[RPBE] Σ3 (111)[1-10] symmetric tilt grain boundary in bcc Mo (remark: not checked against measurements): work of separation = 3.82 J m-2
[r2SCAN] Sigma-3 (552)/(112)[1-10] asymmetric tilt grain boundary in face-centered cubic Rh (remark: not checked against measurements): work of separation = 4.57 J m-2
[RPBE] Σ = 13 (510) symmetrical tilt boundary about [001] in b.c.c. tungsten (remark: not checked against measurements): work of separation = 5.17 J m-2
[RPBE] Σ5 (110)/(7-10) asymmetric tilt grain boundary with a [001] tilt axis in FCC Cu (remark: not checked against measurements; the cut leaves faces that lie above the crystal's plain ones): work of separation = 1.97 J m-2